{"compound": "CaYBiSe4", "space_group": "P2/m", "system": "at 300 K", "method": "r²SCAN+rVV10", "κ_lat (a axis) [W m⁻¹ K⁻¹]": 3.2, "LTC along the b-axis [W m⁻¹ K⁻¹]": 4.4, "lattice thermal conductivity along the c axis [W m⁻¹ K⁻¹]": 2.6}
{"compound": "double perovskite Cs2NaTbCl6", "system": "p-type conduction", "method": "HSE06", "S (900 K, doping 1e+18 cm⁻³) [μV K⁻¹]": 838, "S (900 K, doping 1e+19 cm⁻³) [μV K⁻¹]": 640, "S (900 K, doping 1e+20 cm⁻³) [μV K⁻¹]": 441, "S (900 K, doping 1e+21 cm⁻³) [μV K⁻¹]": 244}
{"compound": "Sr2TaVO6", "space_group": "I4/m", "method": "r²SCAN+U", "rms thermal displacement of O atoms parallel to c at 298 K [Å]": 0.089, "u_rms of O perpendicular to c at 298 K [Å]": 0.086}
{"compound": "Sr2Cu2O5", "space_group": "Pbam", "method": "r²SCAN + spin-orbit coupling", "remark": "The undoped crystal's own electrons and holes change the coefficient by 10 μV/K or more up to 10²¹ per cm³ at 300 K, up to 10²¹ at 600 K and up to 10²¹ at 900 K, and the second set's often at heavier doping and lower temperature too. Those values, of which some even have their sign reversed, hang on the overlap, and on giving electrons and holes the same relaxation time. r2SCAN can close a real gap. HSE06 gives these bands a gap of 0.29 eV", "undoped electrical conductivity over relaxation time at room temperature [×10¹⁸ per Ω m s]": 42, "undoped electrical conductivity over relaxation time at 600 K [×10¹⁸ per Ω m s]": 50, "undoped electrical conductivity over relaxation time at 900 K [×10¹⁸ per Ω m s]": 58}